Q: What does revTPSS give for Hf2CSi [P63/mmc, #194] (remark: doubtful: it includes the strain energy of another functional's geometry)?
A: The formation energy per atom is -0.93 eV per atom.

Task: estimate the PBEsol result for Ta4SnC2As [P-6m2, #187].
Answer: formation energy per atom -0.56 eV per atom

Q: What does HSE06+D3(BJ) give for BiSb3SeTe5 [Pm, #6]?
A: The formation energy per atom is -0.19 eV per atom.

Q: What does HSE06 give for Ba2HfMnO6 [Fm-3m, #225] (remark: not the ground state)?
A: The formation energy per atom is -2.83 eV per atom.

Q: What does PET-OMat-S (machine-learned potential) give for In2Al2P3Sb [Cm]?
A: The formation energy per atom is -0.32 eV per atom.

Task: estimate the LDA result for Sc5N4 [R-3m, #166] (remark: doubtful: it includes the strain energy of another functional's geometry).
Answer: formation energy per atom -2.12 eV per atom

Q: What does r2SCAN give for MgAgIn [F-43m, #216]?
A: The formation energy per atom is -0.12 eV per atom.

Q: What does BEEF-vdW give for antiperovskite Mn3PtN [Pm-3m] (remark: not the ground state)?
A: The formation energy per atom is -0.32 eV per atom.

Q: What does MACE-MPA-0 (machine-learned potential) give for Ti3Pd [Pm-3n, #223]?
A: The formation energy per atom is -0.35 eV per atom.

Task: estimate the LDA result for NiSbSe [Pmn21].
Answer: formation energy per atom -0.27 eV per atom

Q: What does r2SCAN give for ErGeS [P4/nmm, #129]?
A: The formation energy per atom is -1.53 eV per atom.

Q: What does BLYP give for Ga3AlSb3N [Pmm2, #25] (remark: doubtful: it includes the strain energy of another functional's geometry)?
A: The formation energy per atom is -0.07 eV per atom.

Q: What does PBEsol give for Ti4AlGe [I422, #97]?
A: The formation energy per atom is -0.42 eV per atom.

Q: What does PBEsol give for Pd9InSn2 [P-3m1, #164]?
A: The formation energy per atom is -0.51 eV per atom.

Task: estimate the PET-OMAD-S (machine-learned potential) result for Al4NP2As [Amm2, #38].
Answer: formation energy per atom -0.53 eV per atom

Task: estimate the MACE-MPA-0 (machine-learned potential) result for Na2TaBiO6 [Fm-3m].
Answer: formation energy per atom -1.96 eV per atom